DFT results

## β-SrBr2 [Fm-3m]
DFT-PBEsol results
lowest zone-centre optic mode frequency (negative when imaginary): 107.4 cm⁻¹
Tr(κ_L)/3 at 300 K: 1.583 W/m-K
lattice thermal conductivity (κ_xx + κ_yy + κ_zz)/3 at 300 K with one isotope per element: 1.586 W/m-K

## Ta₄CuAgAl₆ [C2/m, #12]
DFT-r2SCAN results
lowest zone-centre optic mode frequency (negative when imaginary): 82.56 cm⁻¹

## V₄NiZn [P4/mmm, #123]
BEEF-vdW results
lowest zone-centre optic mode frequency (negative when imaginary): 69.66 cm⁻¹

## ScRhZnAu [Pmmm]
PET-MAD-S 1.6 (machine-learned potential) results
lowest zone-centre optic mode frequency (negative when imaginary): 97.29 cm⁻¹

## NbMoCN [R3m, #160], pressurized to 5 GPa
PET-OMAD-S (machine-learned potential) results
lowest zone-centre optic mode frequency (negative when imaginary): 180.2 cm⁻¹

## MgHfPdIn [F-43m]
PET-MAD-S 1.6 (machine-learned potential) results
lowest zone-centre optic mode frequency (negative when imaginary): 45.38 cm⁻¹

## C15 NbCr₂, ε_[001] = -0.8%, uniaxial
PET-OMat-S (machine-learned potential) results
lowest zone-centre optic mode frequency (negative when imaginary): 188.8 cm⁻¹

## Ta₂W₄Nb [R3̄m, #166]
DFT-PBEsol results
lowest zone-centre optic mode frequency (negative when imaginary): 129.0 cm⁻¹
basal-plane resistivity due to electron-phonon scattering at 300 K: 5.408 micro-ohm cm
phonon-limited resistivity along the c axis at 300 K: 5.710 micro-ohm cm
electron-phonon coupling parameter: 0.229
electron MFP at 300 K: 16.82 nm

## Sr₂CaGaN₃ [P4/mmm, #123], [110], [001] shear strain component = +5.4%
rev-vdW-DF2 results
lowest zone-centre optic mode frequency (negative when imaginary): 71.63 cm⁻¹

## Au₂Cu [P4/nmm, #129]
DFT-r2SCAN results
lowest zone-centre optic mode frequency (negative when imaginary): 45.03 cm⁻¹

## ZrCu₄Sn [F4̄3m, #216]
DFT-r2SCAN results
lowest zone-centre optic mode frequency (negative when imaginary): 84.15 cm⁻¹

## NaCuAl2Se4 [I-4]
LC-ωPBE results
lowest zone-centre optic mode frequency (negative when imaginary): 57.16 cm⁻¹

## Ti₂RhPtSi₂ [P6̄m2, #187], at the lattice parameters of Ti₂RhPtGa₂
DFT-HSE06 results
lowest zone-centre optic mode frequency (negative when imaginary): 109.7 cm⁻¹

## WInO4 [P21/c]
DFT-PBEsol results
lowest zone-centre optic mode frequency (negative when imaginary): 81.88 cm⁻¹

## Mg₄SnSiO₈ [P3m1, #156]
PET-OMAD-S+D3(BJ) (machine-learned potential) results
lowest zone-centre optic mode frequency (negative when imaginary): 87.39 cm⁻¹
Tr(κ_L)/3 at 300 K: 3.078 W/m-K
phonon thermal conductivity κ_ph in the plane normal to c at 300 K: 3.012 W/m-K
c-axis component of the lattice thermal conductivity tensor at 300 K: 3.209 W/m-K
lattice thermal conductivity (κ_xx + κ_yy + κ_zz)/3 at 300 K with one isotope per element: 3.107 W/m-K

## Mg₂AuN [R3̄m, #166]
DFT-PBEsol results
lowest zone-centre optic mode frequency (negative when imaginary): 71.77 cm⁻¹